First-principles data

a tunnelling model on HSE06 (VASP, unrelaxed) run on Ga for Si in plane 3 (site 1, with 4 Si as neighbours) at a contact of amorphous Ti0.50Si0.50 on Si, wide sample 1 finished: decimal logarithm of the specific contact resistivity in ohm cm² = -8.43